DFT results

## α-cristobalite SiO2(101) with 4.9 single silanols per nm², N atom (in C4H14HfN3; bonded to 2 H and Hf; accepting an H bond from O) of the adsorbed product of the step O-Hf(C5H5)(NMe2)2* + NH3 → O-Hf(NH2)(NMe2)2* + CpH (earlier: HfCp(NMe2)3 binds at O-H and loses NMe2 as HNMe2), coverage 0.61 per nm²
r2SCAN on r2SCAN+rVV10 geometries results
remark: the product may have lower forms
Bader charge of N (ground state): -1.41 e
Bader charge of N (with the core hole, counting its charge): -1.26 e
adsorbate's gain of Bader electrons with the core hole (which overstates the charge transfer): 0.15

## (0001) surface of β-Si3N4 with NH2 and NH coverages of 6.0 and 6.0 nm⁻², N atom (in Cl2H3HfN2; bonded to 2 H, N and Hf) of the adsorbed product of the step N-HfCl3* + N2H4 → N-HfCl2(NHNH2)* + HCl (earlier: HfCl4 binds at N-H and loses Cl as HCl), 0.67 nm⁻² coverage
r2SCAN on r2SCAN+rVV10 geometries results
remark: the product may have lower forms
Bader charge of N (ground state): -0.88 e
Bader charge of N (with the core hole, counting its charge): -1.01 e
adsorbate's gain of Bader electrons with the core hole (which overstates the charge transfer): 0.22

## w-aluminum nitride, O(i), charge 0, atom: N with 1 O at 1.47 Å and 3 Al at 1.84 to 2.00 Å, 1.5 Å from the defect
r2SCAN results
Bader charge of N (ground state): -1.41 e
change in the Bader charge of N (from the perfect crystal): 0.99 e

## clean TiN(100), N atom (bonded to 2 C and Si) of intact adsorbed SiH(NMe2)3, 0.86 nm⁻² coverage
r2SCAN on r2SCAN+rVV10 geometries results
remark: the hole is probably overscreened in this small cell
Bader charge of N (with the core hole, counting its charge): -1.32 e
adsorbate's gain of Bader electrons with the core hole (which overstates the charge transfer): 0.51

## wurtzite gallium nitride in #186, Ir(i), charge +1, atom: N with 1 Ir at 1.81 Å and 2 Ga at 1.87 to 1.94 Å, 1.8 Å from the defect
r2SCAN results
Bader charge of N (ground state): -1.16 e
change in the Bader charge of N (from the perfect crystal): 0.45 e